With HSE06, we obtain for a germanium dopant on a zirconium site adjacent to a germanium dopant on a zirconium site in monoclinic zirconia a binding energy for Fermi level at the host's own trapped hole's level (positive means attraction) of 0.15 eV, a binding energy for EF = Ev + Eg/2 (positive means attraction) of 0.41 eV, a binding energy for n-type limit, EF = Ec (positive means attraction) of -0.39 eV and a binding energy for neutral defects (positive means attraction) of 0.41 eV.
Calculations on a fluorine dopant on an oxygen site adjacent to a hafnium vacancy in baddeleyite-type hafnium oxide with r2SCAN (remark: the host may rearrange around F_O–v_Hf(0); the host may rearrange around v_Hf(-1)) yield a binding energy for F_O^• + V_Hf′ ⇌ (F_O–V_Hf)^× (positive means attraction) of 1.02 eV.